Calculated properties

Within r²SCAN, Ni6 Sc1 Zn6 (space group Immm) is found to have a colour CIELAB (L*) of 82, a colour CIELAB (a*) of 4, a colour CIELAB (b*) of 6 and a colour CIELAB (C*) of 8.